Simulation summary

Compound	Space group	Case	Theory	Result
tetragonal sodium tetraselenophosphate (Na3PSe4)	#114	-	revPBE	average volume per atom 26.7 A^3/atom
FeB	Cmcm	(001) surface, 8.9 Å film	LDA	magnetic moment per atom 0.63 μB/atom